First-principles data

Within LDA, a neutral Sn vacancy in AgCuHgSnTe4 (I-4) (32-atom cell, from the pure elements) is found to have a defect formation enthalpy ΔHf of 2.07 eV.

Nb substituting for Ta (next to 4 S and 2 Se) in Ta3MoS6Se2 (Imm2) (1 in 6) was studied in r2SCAN+D3(BJ), where its DOS within ~0.4 eV of EF equals 0.506 states/eV per atom.

W incorporated on the vanadium sublattice in orthorhombic BiVO₄ (bismuth vanadium tetraoxide) (Pnna, no. 52) (site fraction 1/8) was studied in PBEsol+U, where its M_tot per cell equals 1 Bohr magnetons and its largest atomic spin magnetic moment equals 0.603 Bohr magnetons.

Within HSE06, the (100) face of tetragonal Na₅BrI₄ (I4/mmm, no. 139) (film thickness 9.0 Å) is found to have a theoretical minimum direct energy gap of 4.152 eV.

The (110) face of rock-salt scandium monoselenide (Fm3̄m, no. 225) (film thickness 21.0 Å) was studied in HSE06, where its DOS within ~0.2 eV of EF equals 0.491 states/eV per atom.

Within r2SCAN+D3(BJ), a neutral Ru vacancy defect in orthorhombic LaBiRu₂O₆ (Imm2, no. 44) (30-atom supercell, referenced to the pure elements) (remark: doubtful: it includes the strain energy of another functional's geometry) is found to have a defect formation enthalpy ΔHf of -0.97 eV.

The (010) face of monoclinic La₂ScTiO₆ (P2₁/c, no. 14) (film thickness 11.3 Å) was studied in WC, where its valence band maximum below the vacuum level equals 2.51 eV.

The (100) surface of Ni2CuIn (I4/mmm) (3.8 Å film) was studied in r2SCAN, where its surface energy γ equals 1.57 J m-2.